Calculated properties

formula & symmetry & functional & result \\
\hline
Cr$_3$GaC$_2$ & P6$_3$/mmc, no. 194 & PBEsol+DMFT & largest lasting moment of a d shell in the paramagnet 0.531 μB; largest instantaneous moment of a d shell 1.979 μB \\
RhCu4Al5 & P4/m & PET-MAD-S 1.6 (machine-learned potential) & formation energy -0.41 eV/atom \\